V₃Te₂Se₄ [Cm] (+1% uniaxial strain along [010]) was studied in r2SCAN+D3(BJ), where its lattice parameter a equals 13.72 Å, its cell parameter along the b axis equals 3.431 Å, its lattice parameter c equals 8.756 Å, its theoretical density equals 6.259 g/cc, its mean distance to the closest neighbouring atom equals 2.473 Å and its shortest Te nearest-neighbour distance equals 2.547 Å.